First-principles data

[MS-B86bl] SrNi2GaSi [P4/nmm]: calculated band gap = 0.00 eV
[r²SCAN0] PtGeTe [P213]: calculated band gap = 1.23 eV
[BLYP] MnCoNi2 [P4/mmm]: calculated band gap = 0.00 eV
[HISS+SOC] YNiPtB2C [Cmmm], 2 + 2 superlattice: calculated band gap = 0.00 eV
[HSE06] CoSiGe [P4/mbm], 1 + 1 superlattice: calculated band gap = 0.00 eV
[DD-r²SCANH] TiGeO4 [P21], 2 + 2 superlattice: calculated band gap = 7.64 eV
[GGA-PBEsol] InAu2Bi [Amm2]: calculated band gap = 0.00 eV
[r²SCAN] NiIr2Si2 [P-3m1]: calculated band gap = 0.00 eV
[HSE06] Al2S2Te [I41md]: calculated band gap = 3.57 eV
[r²SCAN+D3(BJ)] Po3Bi2, freestanding sheet: calculated band gap = 0.72 eV
[WC] CaLaCu2Si2Ge2 [Amm2], 1 + 1 superlattice: calculated band gap = 0.00 eV
[r²SCAN] Hf4MnFe3 [P4/mmm]: calculated band gap = 0.00 eV
[HSE06+D3] Ga2Bi2SeS [Cm], 1 + 1 superlattice: calculated band gap = 0.80 eV
[HSE06] osmium dinitride [Pnnm]: calculated band gap = 0.00 eV
[HSE06] AgCuCoSn [Pmmm]: calculated band gap = 0.00 eV
[GW (G₀W₀@r²SCAN)] Na2SrCaSb2 [P-4m2], 2 + 2 superlattice: calculated band gap = 2.55 eV